Simulation summary

1. PtS$_2$ (platinum(IV) sulfide) [P$\bar{3}$m1]: HSE06+D3 net magnetic moment μ 0.00 μ_B/atom
2. MoO$_2$ (molybdenum(IV) oxide) [P31m]: hybrid DFT (HSE06) net magnetic moment μ 0.00 μ_B/atom
3. MgAl2SiF12 [R-3]: DFT (r2SCAN) net magnetic moment μ 0.00 μ_B/atom
4. Au$_2$Pd$_5$Ti [P4/mmm]: DFT (r2SCAN) net magnetic moment μ 0.00 μ_B/atom